First-principles data

optB86b-vdW on r²SCAN geometries predicts that dissolved Zn in hexagonal NbSi2 (niobium disilicide) [#180] (chemical-potential range limited by precipitation of the pure elements or by vacancies forming spontaneously, without other compounds as competing phases) (remark: the same calculation in r2SCAN missed its lab check) has an equilibrium activation energy for diffusion by the Si vacancy mechanism, relative to its most stable site (Nb-rich limit) of 2.39 eV and an equilibrium activation energy for diffusion by the Si vacancy mechanism, relative to its most stable site (Si-rich limit) of 3.19 eV.